compound  symmetry  case  functional  result
PbCdSn2Se4  P2/m  +1.5% uniaxial strain along [100]  DFT (r2SCAN)  longest distance from Sn to its first shell of neighbours 3.065 Å
CsAgSnCl₆  P312  +6.75% shear strain between [11-20] and [1-100]  SOGGA11  mean electronic relative permittivity 2.555; long-wavelength refractive index (mean over directions) 1.598
FePO  P2₁/c  -  DFT (PBEsol)  lowest optical phonon at the zone centre (negative if imaginary) -42.12 cm⁻¹
Ba₂ZnO₂Cl₂  C2/m  -  DFT (PBEsol)  elastic Debye temperature 233.5 K